DFT results

RaPtCl6 [R-3m] was studied in MN12-SX, where its computed band gap E_g equals 3.3 eV.
Sc3Mn2Ag [P4/mmm] was studied in PET-OMat-S (machine-learned potential), where its isotropic shear modulus μ (Hill approximation) equals 31.75 GPa, its E_VRH equals 81.26 GPa, its c11 equals 101.5 GPa, its c12 equals 38.55 GPa, its c13 equals 50.53 GPa and its c33 equals 73.88 GPa.